compound, space group, case, functional, remark, result
Ag14GaGe, Amm2, "neutral missing silver atom (site 3 of 7), 32-atom cell, from the pure elements", LDA, doubtful: it includes the strain energy of another functional's geometry, formation enthalpy 1.44 eV
TbPtP, P-6m2, "(11-20)-oriented surface, 10.2 Å film", PBEsol, -, surface energy per unit area 1.59 J/m2
Rb2LiVBr6, P-3m1, "neutral lithium interstitial, 30-atom cell", r2SCAN, "doubtful: the cells may be in different spin or electronic states, so their differences needn't come from the stated change", density of states N(E) averaged over approximately E_F ± 0.4 eV 0.172 states/eV per atom
MoSi2-type OsAl2, -, "(001)-oriented surface, 4.1 Å film", PBEsol, -, calculated VBM–CBM gap 0.00 eV
LaCu2InO4, P-3m1, "neutral copper-on-lanthanum antisite defect, 32-atom cell", PBEsol+D3(BJ), -, total magnetic moment per cell 2.001 Bohr magnetons; largest single-site spin moment (m_max) 0.731 Bohr magnetons
cubic CsK2Sb, -, "(110)-oriented surface, 6.0 Å film", PBEsol, -, surface energy per unit area 0.21 J/m2
TlCrBF6, P1, -, PBEsol, -, magnetic moment per atom 0.44 μ_B/atom
Pd2GeO6, C2/m, "2D slab, 2 layers", HSE06+D3(BJ), doubtful, hole conductivity effective mass (directional harmonic mean) 2.787 m_0